Computed values

compound, symmetry, system, theory, remark, result, experiment
CoWP2, "P6_3/mmc, no. 194", "Ni_Co, on 1 of 8 sublattice sites", r²SCAN, -, substitutional energy -0.1 eV, -
Mg2SnGeN4, Pmn21, "Cu substituting for Mg, 1 in 8", r²SCAN, -, length of lattice vector a 6.490 angstrom; b 5.855 angstrom; c-axis length 5.343 angstrom; average bond length at the dopant site (4 nearest neighbors) 2.055 angstrom; relative variation of the volume per atom -0.409 %, -
CoN2O2I, "Pnma, no. 62", "neutral V_N (site 1 of 2), calculated in a cell of 48 atoms", r2SCAN+D3(BJ), -, calculated largest gap near E_F 0.724 eV; calculated electronic gap between occupied and empty levels 0.594 eV, -
α-copper indium diselenide, -, "Au_Cu, on 1 of 8 sublattice sites", vdW-DF3-opt1, -, calculated electronic gap between occupied and empty levels 0.000 eV, -
WMoSe3Te, "Pmm2, no. 25", -, B1WC, -, calculated largest gap near E_F 1.399 eV; calculated electronic gap between occupied and empty levels 1.399 eV, -
MnIrPtGa, I-4m2, "neutral Pt-on-Ga antisite, 32-atom cell, from the pure elements", r2SCAN+rVV10, doubtful: it includes the strain energy of another functional's geometry, E_form 1.1 eV, -
NiSnBi, -, "(11-20) surface slab, ~8 Å thick, indexed on the ordered crystal's axes, outermost Sn replaced by Sb", HSE, -, calculated E_gap 0.0 eV, -
Ta4TiC5, "R-3m, no. 166", "P_C (site 2 of 3), on 1 of 20 sublattice sites", PET-MAD-S 1.6 (machine-learned potential), -, substitutional energy 1.8 eV, -
HInO2, "P2_13, no. 198", -, GGA-PBEsol, -, calculated largest gap near E_F 1.687 eV; calculated electronic gap between occupied and empty levels 1.687 eV, HInO2 (phase not stated): band gap 3.7 eV
NaBiZr2O6, C2/m, -, vdW-DF-C09, -, calculated largest gap near E_F 3.242 eV; calculated electronic gap between occupied and empty levels 3.242 eV, -
BaGa2Si2(110) slab, "Cmcm, no. 63", 11.9 Å thin film, rev-vdW-DF2, doubtful, "near-Fermi-level density of states (DOS, window half-width ≈ 0.2 eV) 0.307 states/eV per atom", -
Zr5In3, "P6_3/mcm, no. 193", "neutral O_i, calculated in a cell of 32 atoms", MS0, -, "near-Fermi-level density of states (DOS, window half-width ≈ 0.4 eV) 0.926 states/eV per atom", -